Calculated properties

When a PdCo(001) slab (Fd-3m, no. 227) (7.5 Å thick film) is calculated with PBE, the mean NN distance is 2.476 Å, the extent of the slab's atomic coordinates along the surface normal is 5.818 Å and the closest atom–atom distance is 2.276 Å.

When a face-centered cubic Au(111) slab (7.1 Å thick film) is calculated with PBE, the N(E) within ~0.2 eV of EF is 0.322 states/eV per atom.

When a WGeSi(100) slab (C2/m, no. 12) (4.1 Å thick film) is calculated with PBEsol, the workfunction is 4.8 eV.

We ran LDA on the (101) surface of PdPb2 (I4/mcm) (8.9 Å film) and found that its N(E) within ~0.2 eV of EF is 0.552 states/eV per atom.

When a sheet of GeSSe is calculated with SCAN (remark: doubtful), the ionisation energy is 6.3 eV.

When a Hg2ZnS2Se(11-20) slab (P3m1, no. 156) (8.3 Å thick film) is calculated with PBE, the ionisation energy is 5.7 eV.

We ran LDA on Pd3PAs (Pmm2, no. 25) and found that its N(E) within ~0.4 eV of EF is 0.651 states/eV per atom.

When tantalum on the lutetium site in fluorite-type LuH2 (sublattice concentration 1/8) is calculated with r²SCAN+SOC, the N(E) within ~0.4 eV of EF is 0.189 states/eV per atom.

We ran PBE on arsenic on the germanium site in zinc-blende Si0.5Ge0.5 (F-43m, no. 216) (sublattice concentration 1/16) and found that its a-axis length is 5.614 Å, its ⟨d⟩ from the doped site to its 4 NNs is 2.465 Å and its volumetric strain based on volume per atom is 0.118 %.

When the (10-10) surface of Cd2SSe (P63mc) (11.0 Å film) is calculated with r2SCAN, the electron affinity is 4.6 eV.

We ran rVV10 on PtSn2S3Se3 (Cm, no. 8) and found that its mean atomic volume is 24 Å^3/atom.

When the (001) surface of C54 TiSi2 (Fddd) (10.6 Å film) is calculated with PBEsol, the workfunction is 3.8 eV. When TiSi2 (Fddd) is measured, the work function is 3.95 eV.

We ran PBEsol on a neutral gold-on-yttrium antisite defect in B2 AuY (32-atom simulation cell, Au-rich chemical potentials) and found that its defect formation enthalpy ΔHf is -0.9 eV.

When an ε-TiO(10-10) slab (7.1 Å thick film) is calculated with PBE, the workfunction is 3.6 eV. In experiments on TiO (phase not stated), the work function is 4.7 eV (photoemission spectroscopy).

We ran PBE on oxygen on the carbon site (next to 6 Ta) in ordered Ta0.5Nb0.5C (P-6m2, no. 187) (sublattice concentration 1/16) and found that its a-axis length is 3.150 Å, its c-axis lattice parameter is 10.71 Å, its ⟨d⟩ from the doped site to its 6 NNs is 2.386 Å and its volumetric strain based on volume per atom is 0.061 %.

We ran PBE on ordered PdGe0.5Si0.5 (P2_1, no. 4) and found that its enthalpy of formation is -0.4 eV atom⁻¹.

We ran r²SCAN+rVV10 on a sheet of 6H-CdI2 (P-3m1, no. 164) (1 layer thick) (remark: doubtful: it includes the strain energy of another functional's geometry) and found that its enthalpy of formation is -0.9 eV atom⁻¹.

When a wurtzite HgSe(11-20) slab (P6_3mc, no. 186) (6.6 Å thick film) is calculated with Stillinger-Weber (force field), the surface energy γ is 0.5 J m-2.

We ran WC on ordered Sn0.5Si0.5 (F-43m, no. 216) and found that its bulk modulus B is 59 GPa.

We ran r2SCAN on barium on the potassium site in perovskite NiKF3 (25% Ba-doped) (remark: doubtful: the cells may be in different spin or electronic states, so their differences needn't come from the stated change) and found that its M_tot per cell is 7 Bohr magnetons.

When the (11-20) surface of In2GaAl2As5 (R3m) (6.3 Å film) is calculated with PBE, the mean NN distance is 2.527 Å, the extent of the slab's atomic coordinates along the surface normal is 4.957 Å and the closest atom–atom distance is 2.449 Å.

We ran PBEsol on a (001) film of In (~7 Å thick, outermost In replaced by Sb) and found that its N(E) within ~0.2 eV of EF is 0.760 states/eV per atom.

We ran LDA on an ordered Zr0.5Ti0.5N(10-10) slab (R-3m, no. 166) (5.4 Å thick film) and found that its N(E) within ~0.2 eV of EF is 0.563 states/eV per atom.

We ran LDA on Bi substituting for Zn in ZnSiPAs (R3m) (1 in 7) and found that its N(E) within ~0.4 eV of EF is 0.322 states/eV per atom.